[r²SCAN] zinc-blende GeSi, point defect Ru_{Si}, ordered model, neutral: off-centre shift of ruthenium relative to the lattice site = 0.00 angstrom